Computed values

According to PBE+D3(BJ), Sb incorporated on the Se sublattice (site 3 of 3) in NbWSe3Te [P3m1] (1 in 12) (remark: doubtful: the average over energy may be far from the value at the Fermi level itself, and can even change the other way) has an electronic density of states near the Fermi level (within about 0.4 eV) of 0.582 states/eV per atom.
At the DFT (PBEsol) level, a (100)-oriented perovskite barium zirconium sulfide surface (14.2 Å film) shows a mean NN distance of 2.581 Å, a film thickness (nucleus to nucleus) of 13.29 Å and a shortest nearest-neighbor distance of 2.342 Å.
At the WC level, Mg2TiSiO6 [Cm] shows a calculated E_gap of 2.09 eV.
At the PET-OMAD-S (machine-learned potential) level, SnGeBi2Te5 [P1] shows a cell volume per atom of 32.2 Å³/atom.
At the DFT (PBE) level, a (11-20)-oriented Na4TlCl4Br surface [R-3m] (4.1 Å film) shows an electron affinity of 2.14 eV.
According to DFT (PBEsol), Mn incorporated on the Fe sublattice in iron aluminum oxide (FeAlO3) [R32] (1 in 8) has a unit-cell parameter a of 4.879 Å, a c-axis lattice parameter of 13.30 Å, an average nearest-neighbor distance at the 6-coordinate dopant site of 1.932 Å and an atomic volume change ΔΩ/Ω0 of -0.337 %.
According to MACE-MPA-0 (machine-learned potential), Ta4RuNi [I422] has a ΔHf of -0.20 eV atom⁻¹.
At the rev-vdW-DF2 level, Sn incorporated on the Pt sublattice in hafnium platinum selenide (HfPtSe4) [P-3m1] (1 in 4) (remark: doubtful: it includes the strain energy of another functional's geometry) shows a substitutional energy of -0.09 eV.